First-principles data

Al substituting for Ga in InGaZnO₄ (IGZO) (P2/m) (Ga and Zn ordered in rows, charge 0, atom: O with 1 Al at 1.80 Å, 2 Zn at 1.98 Å and 1 Ga at 2.18 Å, 1.8 Å from the defect) was studied in r²SCAN ΔSCF (remark: such values missed their lab check), where its O 1s core-level shift relative to the same site in the perfect crystal equals -0.08 eV, its O 1s BE shift referenced to the mean over O sites in the pristine host equals 0.00 eV, its initial-state contribution to the O 1s core-level shift relative to the same site in the perfect crystal equals -0.28 eV and its final-state contribution to the O 1s core-level shift relative to the same site in the perfect crystal equals 0.20 eV.